## NiPt4Cu3 in I4/mmm
r2SCAN meta-GGA results
avg. Bader charge (Ni): 0.48 e
avg. Bader charge (Pt): -0.42 e
avg. Bader charge (Cu): 0.40 e